{"formula": "Sr2H3Br", "sg": "P-3m1", "xc": "r²SCAN", "magnetic moment per atom [μB/atom]": 0.0}
{"formula": "Ni10Pd2Sn3Te2", "sg": "I4mm", "xc": "r²SCAN", "magnetic moment per atom [μB/atom]": 0.0}
{"formula": "SrPdO2", "sg": "P4/mmm", "xc": "r²SCAN", "magnetic moment per atom [μB/atom]": 0.0}
{"formula": "Th2CN", "sg": "R-3m", "xc": "PBE", "magnetic moment per atom [μB/atom]": 0.0}
{"formula": "LiGeBr3", "sg": "R-3", "xc": "r²SCAN+rVV10", "magnetic moment per atom [μB/atom]": 0.0}
{"formula": "Rb2PdS2", "sg": "Immm", "xc": "r²SCAN+rVV10", "magnetic moment per atom [μB/atom]": 0.0}
{"formula": "ThNi2Ge2", "sg": "I4/mmm", "xc": "r²SCAN", "magnetic moment per atom [μB/atom]": 0.0}
{"formula": "Ba2AuI2", "sg": "R-3m", "xc": "vdW-DF3-opt2", "magnetic moment per atom [μB/atom]": 0.0}
{"formula": "dicalcium phosphate", "sg": "Cmc21", "xc": "r²SCAN", "magnetic moment per atom [μB/atom]": 0.0}
{"formula": "diamond cubic silicon", "xc": "r²SCAN", "magnetic moment per atom [μB/atom]": 0.0}
{"formula": "ordered Zr0.5Ti0.5Te2", "sg": "P2/m", "xc": "r²SCAN+rVV10", "magnetic moment per atom [μB/atom]": 0.0}
{"formula": "Ba2CuO2Cl", "sg": "R-3m", "xc": "r²SCAN", "magnetic moment per atom [μB/atom]": 0.0}
{"formula": "ThTlPb4", "sg": "P4/mmm", "xc": "r²SCAN+rVV10", "magnetic moment per atom [μB/atom]": 0.0}
{"formula": "EuGaGeH", "sg": "P3m1", "xc": "r²SCAN", "magnetic moment per atom [μB/atom]": 1.7}
{"formula": "Ru4AlSi3", "sg": "I4/mmm", "xc": "r²SCAN", "magnetic moment per atom [μB/atom]": 0.0}
{"formula": "Sr3AsN", "sg": "Pnma", "xc": "r²SCAN+rVV10", "magnetic moment per atom [μB/atom]": 0.0}
{"formula": "La2O2BrCl", "sg": "P4mm", "xc": "r²SCAN", "magnetic moment per atom [μB/atom]": 0.0}
{"formula": "Ti(SO3)(SO4)", "sg": "P-3", "xc": "r²SCAN", "magnetic moment per atom [μB/atom]": 0.0}
{"formula": "Zr2Te2BrCl", "sg": "Pmn21", "xc": "r²SCAN+rVV10", "magnetic moment per atom [μB/atom]": 0.0}
{"formula": "AuCu3-type UGe3", "sg": "Pm-3m", "xc": "r²SCAN", "magnetic moment per atom [μB/atom]": 0.0}
{"formula": "BeSi2O5", "sg": "Ccc2", "xc": "r²SCAN", "magnetic moment per atom [μB/atom]": 0.0}
{"formula": "actinium chloride", "sg": "P63/m", "xc": "r²SCAN", "magnetic moment per atom [μB/atom]": 0.0}
{"formula": "alpha-KHF2", "sg": "I4/mcm", "xc": "r²SCAN+rVV10", "magnetic moment per atom [μB/atom]": 0.0}
{"formula": "BaRh", "sg": "P63/mmc", "xc": "r²SCAN", "magnetic moment per atom [μB/atom]": 0.0}